Task: estimate the transition-state theory on r²SCAN+rVV10 result for (1-ethyl-1,4-cyclohexadiene)(ethylbenzene)ruthenium adsorbed on bare amorphous HfO2 (1.19 nm² cell) (remark: one patch of a glass that a learned potential made).
Answer: Arrhenius activation energy for molecular desorption (250 °C) 1.63 eV, log10 of the attempt frequency for molecular desorption in s⁻¹ at 250 °C 18.6, lg(k$_{des}$/s⁻¹), molecular desorption, T = 150 °C -0.9, lg(k$_{des}$/s⁻¹), molecular desorption, T = 250 °C 2.9, lg(k$_{des}$/s⁻¹), molecular desorption, T = 350 °C 5.4 and lg(k$_{des}$/s⁻¹), molecular desorption, T = 450 °C 7.2

Q: What does transition-state theory on optB88-vdW//r²SCAN+rVV10 give for MoCl5 adsorbed on a full inhibitor layer of butanethiol (bound by BuSH → C4H9S* + ½ H2; 5.3 per nm²) on W(110) surface covered by half a monolayer of oxygen on triply coordinated sites in a (2×1) pattern (supercell area of 1.70 nm²) (remark: not checked against measurements; each molecule is taken to wait as the bound ion; the adsorbed precursor is ionized, so this holds only at about one per cell; with estimated vibrations)?
A: The Arrhenius activation energy for molecular desorption (400 °C) is 1.23 eV, the lg(k$_{des}$/s⁻¹), molecular desorption, T = 250 °C is 5.0, the lg(k$_{des}$/s⁻¹), molecular desorption, T = 400 °C is 7.7 and the lg(k$_{des}$/s⁻¹), molecular desorption, T = 550 °C is 9.3.

Q: What does transition-state theory on r²SCAN+rVV10 give for MoCl5 adsorbed on a full inhibitor layer of butylsilane (bound by SiH3(nBu) → SiC4H11* + ½ H2; 5.6 per nm²), less one molecule per cell, on pristine TiN(100) (supercell area of 1.78 nm²) (remark: not checked against measurements; the adsorbed precursor is ionized, so this holds only at about one per cell; with estimated vibrations)?
A: The Arrhenius activation energy for molecular desorption (400 °C) is 0.99 eV, the log10 of the attempt frequency for molecular desorption in s⁻¹ at 400 °C is 16.8, the lg(k$_{des}$/s⁻¹), molecular desorption, T = 250 °C is 7.2, the lg(k$_{des}$/s⁻¹), molecular desorption, T = 400 °C is 9.4 and the lg(k$_{des}$/s⁻¹), molecular desorption, T = 550 °C is 10.7.

Task: estimate the transition-state theory on r²SCAN+rVV10 result for H2O adsorbed on a full inhibitor layer of butyltrihydroxysilane (bound by Si(nBu)(OH)3 + H* → SiC4H11O2* + H2O; 2.8 per nm²) on non-crystalline SiO$_{2}$ with 4.1 surface OH groups per square nanometer (supercell area of 1.45 nm²) (remark: this method missed its lab check on layers' densities and losses; one patch of a glass that a learned potential made; the slab has a lower form).
Answer: Arrhenius activation energy for molecular desorption (250 °C) 0.72 eV, log10 of the attempt frequency for molecular desorption in s⁻¹ at 250 °C 16.0, lg(k$_{des}$/s⁻¹), molecular desorption, T = 150 °C 7.5, lg(k$_{des}$/s⁻¹), molecular desorption, T = 250 °C 9.1, lg(k$_{des}$/s⁻¹), molecular desorption, T = 350 °C 10.2 and lg(k$_{des}$/s⁻¹), molecular desorption, T = 450 °C 11.0

Q: What does transition-state theory on r²SCAN+rVV10 give for bis(ethylcyclopentadienyl)ruthenium adsorbed on a full inhibitor layer of chlorotrimethylsilane (bound by SiMe3Cl → SiC3H8Cl* + ½ H2; 2.5 per nm²), less one molecule per cell, on Ru(0001) (clean surface) (supercell area of 1.57 nm²) (remark: not checked against measurements; a better pose may have been missed; the inhibitors move aside, over an unknown barrier; with estimated vibrations)?
A: The Arrhenius activation energy for molecular desorption (250 °C) is 0.74 eV, the log10 of the attempt frequency for molecular desorption in s⁻¹ at 250 °C is 18.5, the lg(k$_{des}$/s⁻¹), molecular desorption, T = 150 °C is 9.7, the lg(k$_{des}$/s⁻¹), molecular desorption, T = 250 °C is 11.4 and the lg(k$_{des}$/s⁻¹), molecular desorption, T = 350 °C is 12.5.